TeSnO4 (P213) by DFT-HSE06 => formation energy per atom -0.85 eV/atom
Sc4SnC2Sb (P-6m2, no. 187) by PET-OMAD-S (machine-learned potential) => formation energy per atom -0.76 eV/atom
Li2Ba2ZrSe4S (Cm, no. 8) by DFT (LDA) (remark: doubtful: it includes the strain energy of another functional's geometry) => formation energy per atom -1.67 eV/atom
Li9NTe3 (Pm-3m, no. 221) by DFT-HSE06 => formation energy per atom -0.92 eV/atom
Sc-Cd-Ni compound ScCdNi4 (F-43m, no. 216) by r2SCAN+rVV10 => formation energy per atom -0.35 eV/atom
Ni-Cu-Ga compound Ni2CuGa (I4/mmm, no. 139) by MS2 (remark: doubtful: it includes the strain energy of another functional's geometry) => formation energy per atom -0.29 eV/atom
SnTi2Se6 (tin titanium selenide) (R-3, no. 148) by MS-PBEl (remark: doubtful: it includes the strain energy of another functional's geometry) => formation energy per atom -0.79 eV/atom
RuPtNiSi3 (ruthenium platinum nickel silicide) (R3m, no. 160) by PET-OMat-S (machine-learned potential) => formation energy per atom -0.29 eV/atom
P3O4Br (P4/mmm, no. 123) by MACE-MPA-0 (machine-learned potential) => formation energy per atom -0.55 eV/atom
Mo-Co compound MoCo (Pmma, no. 51) by DFT-PBEsol => formation energy per atom -0.01 eV/atom
W-Mo-Ru compound W3MoRu2 (Cmmm, no. 65) by PET-OMat-S (machine-learned potential) => formation energy per atom 0.17 eV/atom
LuNi2Si2 (I4/mmm) by DFT-PBEsol => formation energy per atom -0.89 eV/atom